At the r2SCAN meta-GGA level, BaCu3AsS (#156) shows a magnetic moment of 0.00 μB per atom. At the DFT (PBE) level, LiTl2TaS4 (#40) shows a theoretical least direct gap of 2.43 eV. At the r2SCAN meta-GGA level, LiNiCuAl (#216) shows a formation energy of -0.27 eV per atom. According to r²SCAN+U, Li4CrO5 (F-43m) has a theoretical least direct gap of 1.23 eV.